compound	symmetry	case	functional	remark	result
ordered Ge1.5Si1.5C2	Imm2, No. 44	In on the Ge site (site 1 of 3), 1 of 15 replaced	r2SCAN	-	density of states N(E) averaged over approximately E_F ± 0.4 eV 0.110 states/eV per atom
Cu2GeS2Te(100) slab	Imm2, No. 44	7.8 Å thick film	r2SCAN	-	surface formation energy 0.4 J/m2
Sc3In2Al2N7	R-3m, No. 166	Zn on the In site, doped with 16.7% zinc	HSE06	doubtful	total spin moment per cell 0.111 Bohr magnetons; maximum spin magnetic moment on a single atom 0.007 Bohr magnetons
ZrCu7Al5	C2, No. 5	neutral Cu-site vacancy (site 1 of 3), 26-atom simulation cell	HSE03	-	density of states N(E) averaged over approximately E_F ± 0.4 eV 0.275 states/eV per atom
Cs2Zn2STe2(110) slab	C2/m, No. 12	12.4 Å thick film	HSE06	-	surface formation energy 0.2 J/m2
CaRh6As4	P-6m2, No. 187	neutral As-site vacancy (6-fold site), 33-atom simulation cell	HSE06	-	density of states N(E) averaged over approximately E_F ± 0.4 eV 0.322 states/eV per atom
KAgRuCl6	P312, No. 149	neutral He in an interstitial position, 27-site supercell, all Δμ = 0 relative to the elemental phases	r2SCAN	-	E_form 0.0 eV
BaScCuTe3	P21/m	(110) surface, 7.6 Å film	HSE06	-	calculated electronic band gap 1.8 eV
LiCaBi	Pnma	(100) surface, 11.5 Å film	LDA	doubtful: the cell's symmetry or starting geometry may have kept it from a lower structure	electron affinity 3.1 eV
La2TiIr3Si4	P-4m2	-	r²SCAN+SOC	-	density of states N(E) averaged over approximately E_F ± 0.4 eV 0.593 states/eV per atom
TiFe3C	Pm-3m	-	HSE06	-	density of states N(E) averaged over approximately E_F ± 0.4 eV 0.223 states/eV per atom
Cu8Ge(110) slab	I4/mmm, No. 139	10.7 Å thick film	PBEsol	-	work function φ 4.7 eV
TaW2Mo(010) slab	Imm2, No. 44	6.7 Å thick film	PBEsol	-	surface formation energy 3.4 J/m2
GaSF	P3m1, No. 156	two-dimensional crystal, thickness 1 layer	HISS	-	calculated minimum vertical band gap 5.352 eV
Hf3GeO8	I-42m	Si substituting for Ge, 1 in 4	r2SCAN	-	substitution energy -3.1 eV
MgWPd6	P4/mmm, No. 123	neutral Mg antisite on the Pd site (next to 2 Mg, 8 Pd and 2 W), 32-atom simulation cell	r2SCAN	-	density of states N(E) averaged over approximately E_F ± 0.4 eV 0.525 states/eV per atom